Formula, System, Theory, Remark, ¹⁷O quadrupolar coupling constant C_Q [MHz]
amorphous InGaZnO4, "O atom (bonded to 3 Ga and 1 Zn at 1.86 to 2.17 Å), defect-free, quenched sample 7", LAK on r2SCAN geometries, "such values missed their lab check; a learned potential made the glass; the sign means little, as η is near 1", 3.79